Computed values

Mn6CN2 (P-31m, No. 162) by PBEsol+DMFT -> largest persistent d-electron local moment in the paramagnet 2.227 Bohr magnetons, highest instantaneous on-site magnetic moment of the d electrons 2.838 Bohr magnetons
D022 niobium trialuminide (I4/mmm, No. 139), substitutional Sc impurity at the Nb site, dopant: Sc, 11.1% by DFT-PBEsol -> N(E) within ~0.4 eV of EF 0.228 states/eV per atom
Fe3RhPd2 (Cmmm, No. 65) by DFT-PBEsol -> magnetic moment per atom 1.65 Bohr magnetons per atom
GdPd2Ga3 (P6/mmm, No. 191) by SOGGA -> heat of formation -0.80 eV/atom
Rb2LaBiSe4 (P2/m, No. 10), substitutional Ge impurity at the Bi site, on 1 of 4 sublattice sites by DFT-HSE06 -> energy of substitution 1.77 eV
CsFe2Sb2 (I4/mmm, No. 139) by DFT-HSE06 (remark: doubtful: the cells may differ in a second way, such as a distortion that only some of them made, so their differences needn't come from the stated change) -> magnetic moment per atom 1.09 Bohr magnetons per atom
Al7N4P3 (Cm, No. 8), substitutional Se impurity at the P site (site 3 of 3), on 1 of 6 sublattice sites by DFT-HSE06 (remark: doubtful: it includes the strain energy of another functional's geometry) -> energy of substitution 0.61 eV
WIr3(100) surface (Pmmn, No. 59), film thickness 8.7 Å by DFT-HSE06 -> N(E) within ~0.2 eV of EF 0.472 states/eV per atom